Computed values

Within r²SCAN, the (101) facet of CaIn2S4 (calcium indium sulfide) [Imma] is found to have a surface formation energy of 0.5 J/m².
Within r²SCAN+rVV10, the (10-1) facet of Cs2Sb3Te6 [C2/m] is found to have a surface formation energy of 0.2 J/m².
Within r²SCAN+rVV10, the (312) facet of Hf4AlP [I422] is found to have a surface formation energy of 2.4 J/m².
Within GGA-PBEsol, the (100) facet of Zn3Bi4Sb2 [P-1] (remark: perhaps lowered by a distortion) is found to have a surface formation energy of 0.4 J/m².
The (10-11) facet of κ-Hf9Mo4Si was studied in r²SCAN, where its surface formation energy equals 2.3 J/m².
The (0001) surface of CoCu [P3m1] was studied in r²SCAN, where its surface formation energy equals 1.6 J/m².
Within r²SCAN, the (103) facet of Ag2CdGeSe4 [I-4] is found to have a surface formation energy of 0.4 J/m².
The (110) facet of LaPd2Al2 [P4/nmm] was studied in r²SCAN+rVV10, where its surface formation energy equals 1.6 J/m².
Within r²SCAN+rVV10, the (11-3) facet of Zn2TeS [Cm] is found to have a surface formation energy of 0.5 J/m².
The (001) facet of Ca16Ge15SiO48 [P-1] was studied in r²SCAN, where its surface formation energy equals 1.4 J/m².
When W (Im-3m) is measured, the mean surface energy is 2.9 J/m² (crystal-vapour). Within r²SCAN+rVV10, the (110) surface of W [Im-3m] is found to have a surface formation energy of 3.9 J/m².
Within r²SCAN, the (101) surface of L10 MnGa [P4/mmm] is found to have a surface formation energy of 1.1 J/m².